At the DFT-r2SCAN level, F at the Σ11 (113)[1-10] symmetric tilt grain boundary in fcc Rh (substituting for Rh 1.6 Å from the boundary plane, one solute atom per 0.84 nm²) (remark: this method missed its lab check) shows an energy of the segregated solute minus that of the solute on a substitutional site in bulk Rh of -0.14 eV.